Task: estimate the HSE result for BaLa2MnSe5 (space group I4/mcm).
Answer: calculated direct band gap 1.71 eV

Task: estimate the r²SCAN+U result for orthorhombic K4Cu3O2(BO3) (space group Pmmn, #59).
Answer: calculated direct band gap 1.95 eV